DFT results

Compound & Symmetry & System & Method & Coherence fraction κC/κL at 300 K (HSE06 phonon BTE, one element's mass changed) [%] & Proportion of heat-carrying phonon scattering due to 4-phonon interactions at 300 K (Peierls-Boltzmann equation, HSE06 hybrid functional, one element assigned a different mass) [%] & κL-weighted median phonon MFP at 300 K (HSE06 BTE, one element's atomic mass modified) [nm] & a-axis lattice thermal conductivity at 300 K (BTE, HSE06, atomic mass of one element modified) [W/(m·K)] & Lattice thermal conductivity along the b axis at 300 K from the Boltzmann transport equation in HSE06 with the atomic mass of one element changed [W/(m·K)] & κ_lat,c (300 K, BTE, HSE06, mass substitution on one element) [W/(m·K)] \\
\hline
chalcopyrite copper aluminum ditelluride & - & temperature: 300, mass of: Te, mass: 79.0 & Boltzmann equation in the hybrid HSE06, with Te's mass set to 79 & 1.66 & 12.6 & 141.8 & 6.61 & 6.61 & 7.06 \\
Cd1 Cu2 S1 Se3 Sn1 & Cm & temperature: 300, mass of: Se, mass: 32.1 & Boltzmann equation in the hybrid HSE06, with Se's mass set to 32.1 & 1.69 & 22.1 & 175.9 & 6.44 & 5.87 & 5.93 \\